## neutral Zn atom interacting with a neutral Cs atom in vacuum, collision: head-on, energy: CM frame, electronic state: lowest found
scalar-relativistic Hartree-Fock results
remark: not checked against measurements
distance of closest approach at 1000 eV: 0.652 Å
distance of closest approach at 3000 eV: 0.463 Å

## single Sn dopant replacing a host atom 0.7 Å under the Ru(10$\bar{1}$0) surface, Sn does not stay on-site when relaxed
RPBE on rescaled rev-vdW-DF2 geometries results
remark: the same calculation in rev-vdW-DF2 missed its lab check on pure metals
substitution energy E$_{sub}$ (Sn from solid α-Sn, Ru to solid Ru): -1.18 eV
impurity segregation energy, E(this site) − E(same site type 4.6 Å deep): -2.04 eV

## amorphous Si$_{42}$C$_{10}$O$_{64}$ cell representing H-free SiOC with 9 at.% C, reaction Si-C + NH3 → Si-NH2 + H-C of one molecule with one Si-C bond, Si–C 1.89 Å, one bond taken as typical, target Si linked to 3 O and 1 C, outgoing C linked to 4 Si at 107°/114°/117° to the bond
r²SCAN+rVV10 results
remark: this method missed its lab check on reaction energies; the glass is a bond-switching model
reaction free energy (25 °C, 1 bar of each gas): 2.23 eV
reaction free energy (400 °C, 1 bar of each gas): 2.88 eV
reaction free energy (900 °C, 1 bar of each gas): 3.70 eV

## gas-phase dissociation SbH2(NMe2) → SbH(NMe2) + H
PBE0-D3(BJ)//ωB97X-D3(BJ) results
remark: not checked against measurements
ΔE$_{diss}$(0 K): 2.53 eV